First-principles data

compound  space group  system  theory  remark  result
hydroxylated m-HfO$_2$(001) slab with 7.6 bridge-bonded OH per nm² of surface  -  surface Hf atom (bonded to 6 O, and to N of the adsorbate; 0.9 Å below the adsorbate-free surface's top heavy atom) beside the adsorbed product of the step O-H* + O-Hf(NMe2)3* → (O)2Hf(NMe2)2* + HNMe2 (earlier: Hf(NMe2)4 binds at O-H and loses NMe2 as HNMe2), adsorption density 0.95 nm⁻²  r2SCAN ΔSCF on r2SCAN+rVV10 geometries  its lab check passed, but had no case like this; the product may have lower forms; less sure for a transition metal in a compound  Hf 4f7/2 chemical shift referenced to the substrate's own Hf 4f7/2 line -0.05 eV; initial-state contribution to the Hf 4f7/2 core-level shift relative to the substrate peak -0.14 eV; final-state term of ΔE$_B$(Hf 4f7/2) relative to the substrate peak 0.09 eV
clean wurtzite ZnO(10$\bar{1}$0)  -  surface Zn atom (bonded to 3 O, and to C of the adsorbate; 0.2 Å above the adsorbate-free surface's top heavy atom) beside the adsorbed product of the step AlMe3 → AlMe2* + Me*, adsorption density 0.75 nm⁻²  r2SCAN ΔSCF on r2SCAN+rVV10 geometries  its lab check passed, but had no case like this; the product may have lower forms  Zn 2p3/2 chemical shift referenced to the substrate's own Zn 2p3/2 line -0.10 eV; initial-state contribution to the Zn 2p3/2 core-level shift relative to the substrate peak 0.11 eV; final-state term of ΔE$_B$(Zn 2p3/2) relative to the substrate peak -0.21 eV
SiH$_2$Cl$_2$* → SiHCl$_2$* + H* on Ru/Si-terminated CsCl-type RuSi(110) with 12.3 O/nm² preadsorbed  -  in-plane cell area 0.97 nm²  r2SCAN+rVV10//rev-vdW-DF2  the same calculation in rev-vdW-DF2 missed its lab check on clean surfaces' barriers; the surface itself rearranges; the layer rearranges into a lower form than its reference; an adsorbed state may be short-lived; the layer has a lower arrangement that the search missed; the search may have missed a lower arrangement of the layer; may include a further rebuilding of the surface; no saddle, and the path may rise further; the top lies below the separated reactants or products  highest energy on the proposed pathway, referenced to products adsorbed on separate slabs -0.01 eV
InGaZnO$_4$ (amorphous, surface OH: 6.9 nm⁻²)  -  band of the O-H stretch of hydrogen-bonded OH bonded to Ga and In (one mode per cell) at the reacting site after the step O-MoO2Cl* + H2O → O-MoO2(OH)* + HCl (earlier: MoO2Cl2 binds at O-H and loses Cl as HCl), in-plane cell area of 1.2 nm²  rev-vdW-DF2  not checked against measurements; one small patch, and a learned potential made the glass; the product may have lower forms  IR intensity per cell with the field normal to the surface 41 km/mol
the reaction chd* → cyclo[CH2CHCHCHCHCH]* + H* on Ir(111) precovered with 2.5 Me-amd per nm²  -  1.61 nm² cell, Me-amd: N,N'-dimethylacetamidinate, chd: 1,3-cyclohexadiene  optB88-vdW//rev-vdW-DF2  the same calculation in rev-vdW-DF2 missed its lab check on clean surfaces' barriers; any barrier to entering the layer is left out  E$_{TS}$ − E(gas-phase reactant) -0.71 eV
amorphous In-Ga-Zn oxide (In:Ga:Zn = 3:1:1)  -  O atom (bonded to 3 In; 3.88 Å from the defect) at an O vacancy (charge 0; the missing O was bonded to 2 In and 2 Zn; nearest metals Zn at 1.5 Å, In at 1.9 Å, In at 2.3 Å, Zn at 2.3 Å and Zn at 3.5 Å)  HSE06 on r2SCAN geometries  such values missed their lab check; a learned potential made the glass; it may ionize in a larger cell  nuclear quadrupole coupling constant C_Q of ¹⁷O 4.03 MHz
Ge(110), with one H on each top Ge atom  -  etch step (*Ge)(*GeH)GeF2 + HF(g) + HF(g) → (*Ge)GeF3 + *GeH2 + HF(g) (HF breaking the Ge-Ge chain bond, with a second HF as the proton's relay; once the site has reacted with 1 HF), 1.36 nm² cell  RPBE//r2SCAN+rVV10  not checked against measurements; a better way to the gas may need less  E$_{des}$ of the gaseous product 0.19 eV
deprotonation of [Ta(C$_3$H$_2$O$_4$)(C$_3$H$_3$O$_4$)(OH)$_2$(H$_2$O)] to [Ta(C$_3$H$_2$O$_4$)(C$_3$H$_3$O$_4$)(OH)$_3$]⁻ and H⁺ in aqueous solution  -  ligand, in any protonation state: malonate  ωB97M-V/SMD//B3LYP-D4 with 12 explicit outer waters  this method missed its lab check; the method's mean absolute error on like measurements is 1.6 log units  negative base-10 logarithm of the acid dissociation constant at 25 °C -1.6; standard molar Gibbs energy of reaction at 25 °C -9.1 kJ mol⁻¹
decomposition of adsorbed CH$_3$CH(CH$_2$)CH$_3$ to adsorbed CH$_3$C(CH$_2$)CH$_3$ and adsorbed H on aluminum-terminated θ-CuAl$_2$(001) with 8.2 preadsorbed nitrogen atoms per square nanometer  -  in-plane cell area 1.46 nm²  optB88-vdW//rev-vdW-DF2  the same calculation in rev-vdW-DF2 missed its lab check on clean surfaces' barriers; the layer has a lower arrangement that the search missed; the surface itself rearranges; the layer rearranges into a higher form than its reference, and a lower one may exist; the search may have missed a lower arrangement of the layer; may include a further rebuilding of the surface  ΔΔE_TS (covered − clean, each vs. gas phase) -0.16 eV
α-Ga2O3 (R-3c) with F on 2.08% of the O sites (1.3×10²¹ cm⁻³)  -  periodic array of neutral dopants, at the undoped r2SCAN lattice, no spin-orbit coupling  TASK on r2SCAN geometries  not checked against measurements  theoretical E$_C$ − E$_V$ of the undoped host 4.579 eV
diamond (C)  -  complex of a substitutional Mg atom and interstitial H, charge +1, spin 1, about C3v symmetry, nucleus: C with 3 C at 1.47 to 1.53 Å and 1 Mg at 1.83 Å, with the most spin, mean of 3 alike  DD-PBE0 on HSE06 geometries  -  carbon-13 contact hyperfine coupling 24.9 MHz; ¹³C anisotropic hyperfine parameter b (A∥ = a + 2b) 24.3 MHz; Voronoi atomic spin population ρ 0.389 electrons
amorphous In-Ga-Zn oxide (In:Ga:Zn = 1:2:1)  -  O atom (bonded to 1 In, 1 Ga and 2 Zn; to 1 In, 1 Ga and 1 Zn without the defect; 2.92 Å from the defect) at an O vacancy holding two H (charge +2; as one H on metal and a hydroxyl; the missing O was bonded to 2 Ga and 1 Zn; nearest metals Ga at 1.6 Å, Zn at 2.7 Å, Ga at 2.8 Å, Ga at 2.8 Å and Ga at 3.1 Å)  r2SCAN  not checked against measurements; a learned potential made the glass; without the cell's charged background, about 0.2 eV higher per unit of positive charge; with the core hole its sign may differ  O 1s binding energy shift in the initial-state approximation, relative to the O mean in the pristine film -0.05 eV; initial-state O 1s core-level shift (CLS) from the same atom's binding energy in the pristine structure 0.58 eV
Co diffusion along the Σ13 (431)[-111] symmetric tilt grain boundary in fcc Cu  -  -  r2SCAN  this method missed its lab check  E$_{segr}$ vs the solute in its ground-state site in bulk Cu (<0 = bound) 0.00 eV
otherwise hydrogen-terminated Si(110) surface  -  band of the antisymmetric deformation of SiH3 bonded to Si (mixed with the antisymmetric deformation of SiH3 bonded to Ge; 2 modes per cell) at the reacting site after the step Si2H6(g) → SiH3* + SiH3* (at two bonded surface atoms (bare Si and bare Ge)), in-plane cell area of 1.3 nm²  PBEsol  not checked against measurements; the product may have lower forms  IR intensity per cell with the field normal to the surface 0.3 km/mol
the aqueous cleavage of the Si-O bond of SiF3-OPO(OH)2 (a cluster model of phosphosilicate glass) by HF with H3O⁺  -  3 further explicit waters, etchant at 1 mol/L, its parts already together, associative path  LC-ωPBE-D3(BJ)/SMD//B3LYP-D4  this method missed its lab check  product-complex free energy at 25 °C, referenced to the free reactants -18.0 kJ mol⁻¹
reactant complex of the gas-phase ligand exchange NbH3Cp2 + Al(CH3)3 → NbH3(CH3)Cp + Al(CH3)2Cp  -  total electron spin 0  PW6B95-D3(BJ)//ωB97X-D3(BJ)  not checked against measurements  ΔH(298 K) relative to separated reactants -74.8 kJ mol⁻¹
amorphous phase of In-Ga-Zn-O with 10:1:1 cation stoichiometry  -  O atom (neighbours Ga at 1.88 Å (which has 4 O), In at 2.05 Å (5 O), In at 2.14 Å (3 O); 2.66 Å from the defect) at an O vacancy with one H 2.3 Å away (charge -1; as H on metal; the missing O was bonded to 3 In; the metals nearest to the vacant site are In at 1.5 Å, In at 1.9 Å, In at 2.3 Å, In at 3.1 Å and In at 3.5 Å)  HSE06 ΔSCF on r2SCAN geometries  not checked against measurements; a learned potential made the glass; it may ionize in a larger cell; metals trap two of the electrons, and in HSE06 such forms are almost never as stable as charge +1; without the cell's charged background, about 0.2 eV higher per unit of positive charge  ΔBE(O 1s) relative to the O mean in the defect-free film 0.60 eV
cubic CdSe  F$\bar{4}$3m, No. 216  cleavage on the (100) plane, cleaved between atomic layers 1.53 Å apart, one surface Se-terminated and the other Cd-terminated  r2SCAN  -  unrelaxed separation energy at an opening displacement of 1.05 Å 1.195 J/m2; unrelaxed separation energy at an opening displacement of 1.4 Å 1.731 J/m2; unrelaxed separation energy at an opening displacement of 1.9 Å 2.282 J/m2; unrelaxed separation energy at an opening displacement of 2.6 Å 2.650 J/m2; unrelaxed separation energy at an opening displacement of 3.6 Å 2.800 J/m2
aniline adsorbed on bare GaSb(110)  -  coverage 0.63 per nm², intact  rev-vdW-DF2//r2SCAN+rVV10  the same calculation in r2SCAN+rVV10 missed its lab check  binding energy to the surface (negative if bound) -1.04 eV
α-quartz SiO$_2$  -  complex of a C-on-Si substitution and interstitial K, charge 0, spin 1/2, about C1 symmetry, nucleus: Si with 4 O at 1.59 to 1.64 Å, 2.74 Å from the atom with the most spin  PBEsol on HSE06 geometries  -  Voronoi atomic spin population ρ 0.005 electrons
clean ($\bar{1}$11)-oriented monoclinic ZrO$_2$ surface  -  Ti atom (in I3Ti; bonded to 3 I, and to 2 O of the surface) of reacted TiI4 (split into I3Ti (on O and Zr) and I (on Zr)), adsorption density 0.75 nm⁻²  r2SCAN+rVV10  other products may be lower  length of the shortest titanium–iodine bond 2.64 Å; Ti-I bond length (max) 2.94 Å; d$_{min}$(Ti_ads–O_surf) 1.76 Å; largest Ti(adsorbate)–O(surface) bond distance 1.84 Å; z coordinate relative to the highest non-hydrogen atom of the slab without adsorbate 1.3 Å
amorphous In-Zn oxide (In:Zn = 1:2)  -  O atom (bonded to 1 In and 3 Zn; 3.59 Å from the defect) at an O vacancy holding one H (charge -1; as H on metal; the missing O was bonded to 4 Zn; nearest metals Zn at 1.7 Å, Zn at 1.7 Å, Zn at 1.9 Å, Zn at 2.3 Å and Zn at 3.2 Å)  r2SCAN  not checked against measurements; a learned potential made the glass; it may ionize in a larger cell; metals trap two of the electrons, and in HSE06 such forms are almost never as stable as charge +1; without the cell's charged background, about 0.2 eV higher per unit of positive charge; with the core hole its sign may differ  O 1s binding energy shift in the initial-state approximation, relative to the O mean in the pristine film 0.17 eV; initial-state O 1s core-level shift (CLS) from the same atom's binding energy in the pristine structure -0.10 eV
wurtzite AlN  P63mc  Sc on Al's site next to Zr on Al's site, charge 0, spin 1/2, about C1 symmetry, nucleus: Al with 4 N at 1.88 to 1.89 Å, 3.2 Å from the atom with the most spin  HSE06  -  ²⁷Al C$_Q$ 1.67 MHz; EFG asymmetry parameter η 0.47; Voronoi atomic spin population ρ 0.004 electrons; spin-up minus spin-down s occupation in the atom's PAW sphere 0.002 electrons; integrated p spin density inside the atomic PAW sphere 0.001 electrons
reaction Ru(C6H6)(chd)* → Ru(cyclo[CH2CHCHCHCHCH])(C6H6)* + H* on Al-terminated RuAl(100) precovered with 4.3 C2H5 per nm²  -  1.61 nm² cell, chd: 1,3-cyclohexadiene  optB88-vdW//rev-vdW-DF2  the same calculation in rev-vdW-DF2 missed its lab check on clean surfaces' barriers  activation energy from the adsorbed reactant 1.04 eV; E$_{TS}$ − E(gas-phase reactant) 0.30 eV; ΔΔE_TS (covered − clean, each vs. gas phase) 0.26 eV